DFT results

Si(100)-(2×1), with one NH2 and one H on each dimer, and every NH2 on the same side of the row, reaction N-H* + SiH2Cl2 → N-SiH2Cl* + HCl (first ligand exchange), 1.18 nm² cell by rev-vdW-DF2//r2SCAN+rVV10 (remark: not checked against measurements) → energy of adsorption before reaction, with negative values for bound states -0.29 eV, reaction energy ΔE, separated reactants → separated products 0.10 eV, reaction energy for the lowest-energy site found, between separated reactants and separated products 0.02 eV, ΔE_rxn from the separated reactants to the adsorbed products, prior to desorption -0.19 eV, E_des (product) 0.29 eV
a-SiO2 with 4.1 F/nm², ligand transfer F* + Si(CH3)4 → CH3* + SiF(CH3)3, which hands CH3 to a top Si atom (originally bonded to 3 O and 1 F), cell area 1.45 nm² by HSE06-D3(BJ)//r2SCAN+rVV10 (remark: not checked against measurements; one patch of a glass that a learned potential made) → energy of adsorption before the reaction step (negative if bound) -0.57 eV, overall reaction energy, separated reactants to separated products -0.23 eV, ΔE_rxn (separated reactants → adsorbed products, before desorption) -0.51 eV, reaction energy of the product desorption step 0.28 eV
clean (101) face of anatase-phase TiO2, etch step COF2(g) → COF (on 1 O and 1 Ti) + F (on 1 Ti) (COF2 breaking its C-F bond), in-plane cell area of 1.16 nm² by RPBE//r2SCAN+rVV10 (remark: not checked against measurements) → energy change on adsorption of the intact reactant (negative if bound) 0.04 eV, relative energy of the product (separated reactants = 0) -0.83 eV
H/Si(001)-(2×1) with one subsurface Ge atom under the active site, reaction Si2H6(g) + H* → SiH3* + SiH4(g) (exchange with a surface group; the molecule's Si atom gives one of its own H atoms to the leaving group, and takes the surface's) at a surface Si atom, surface supercell of 2.36 nm² by ωB97M-V//r2SCAN+rVV10 with a CCSD(T) cluster correction (remark: not checked against measurements) → energy of adsorption before reaction, with negative values for bound states -0.47 eV, reaction energy ΔE, separated reactants → separated products -0.34 eV, ΔE_rxn from the separated reactants to the adsorbed products, prior to desorption -0.52 eV, E_des (product) 0.18 eV
clean a-HfO2, etch step Cl2(g) → Cl (on 1 Hf and 1 O) + Cl (on 1 Hf) (Cl2 breaking its Cl-Cl bond), cell area 1.19 nm² by ωB97M-V//r2SCAN+rVV10 (remark: not checked against measurements; one patch of a glass that a learned potential made) → energy of adsorption before the reaction step (negative if bound) -0.62 eV, energy of reaction, separated reactants to product -1.55 eV
GaN(000-1) with adsorbed H, reaction In(CH3)3(g) + H* → In(CH3)2* + CH4(g) (exchange with a surface group; the molecule's C atom bonds to the surface group's H atom, and the rest of the molecule stays on the surface) at a surface N atom, 0.75 ML H coverage, 1.05 nm² surface cell by rev-vdW-DF2//r2SCAN+rVV10 (remark: not checked against measurements) → energy of adsorption before reaction, with negative values for bound states -1.53 eV, reaction energy ΔE, separated reactants → separated products -1.16 eV, ΔE_rxn from the separated reactants to the adsorbed products, prior to desorption -1.34 eV, E_des (product) 0.18 eV
clean AlN(0001)-(2×2) with Al adatoms, reaction C3H8(g) → CH(CH3)2* + H* (dissociative adsorption; CH(CH3)2 goes to the Al rest atom and H to the Al adatom) at an adatom and the nearest rest atom (bare Al and bare Al), surface supercell of 1.00 nm² by RPBE//r2SCAN+rVV10 (remark: not checked against measurements) → energy of adsorption before reaction, with negative values for bound states 0.07 eV, product energy referenced to the separated reactants 0.51 eV, ΔE_rxn from the separated reactants to the product, at the most favourable site found -0.28 eV
slab of Ge(110) whose top-layer atoms are each capped with one H, etch step (*Ge)(*GeH)2GeH + HF(g) → (*Ge)(*GeH)GeHF + *GeH2 (HF breaking the Ge-Ge chain bond), in-plane cell area of 1.36 nm² by HSE06-D3(BJ)//r2SCAN+rVV10 with a ωB97M-V cluster correction (remark: not checked against measurements) → energy change on adsorption of the intact reactant (negative if bound) -0.13 eV, relative energy of the product (separated reactants = 0) 0.53 eV
(100) surface of β-ZrF4 with one ZrF4 unit added, ligand transfer F* + TiCl4 → Cl* + TiFCl3, which hands Cl to the added Zr atom (originally bonded to 6 F), cell area 1.54 nm² by HSE06-D3(BJ)//r2SCAN+rVV10 (remark: not checked against measurements) → energy of adsorption before the reaction step (negative if bound) -1.00 eV, overall reaction energy, separated reactants to separated products 0.06 eV, ΔE_rxn (separated reactants → adsorbed products, before desorption) -0.97 eV, reaction energy of the product desorption step 1.04 eV
amorphous Si3N4 with 4.3 NH2 and 4.3 NH per nm², etch step (*N)2(*NH)SiF + HF(g) → (*N)2SiF2 + *NH2 (HF breaking the Si-N back bond (to *NH), with a neighbouring group of the surface as the proton's relay), at the Si that starts bonded to F at 1.61, N at 1.70, N at 1.78 and N at 1.82 Å, whose 1.70 Å bond breaks, 1.16 nm² cell by r2SCAN+rVV10 (remark: not checked against measurements; one patch of a glass that a learned potential made; one site of one small amorphous model; the surface is metastable, as it has a lower form) → energy change on adsorption of the intact reactant (negative if bound) -0.73 eV
otherwise H-saturated 4H-SiC(0001), reaction SiCl3CH3(g) → SiCl2CH3* + Cl* (dissociative adsorption) at two neighbouring top atoms (bare Si and bare Si), surface supercell of 0.98 nm² by r2SCAN+rVV10 (remark: not checked against measurements; a structure isn't fully relaxed; its electronic state is in doubt) → energy of adsorption before reaction, with negative values for bound states -0.32 eV
Si0.75Ge0.25(001) 2×1 surface with spectator H adatoms away from the reaction site, its in-plane lattice fixed to that of Si (−1.0% strain), reaction B2H6(g) → BH3* + BH3(g) (dissociative adsorption) at the two atoms of one dimer (bare Ge and bare Ge), surface supercell of 2.36 nm² by rev-vdW-DF2//r2SCAN+rVV10 (remark: not checked against measurements; one random arrangement of the alloy) → energy of adsorption before reaction, with negative values for bound states -0.28 eV, reaction energy ΔE, separated reactants → separated products 0.70 eV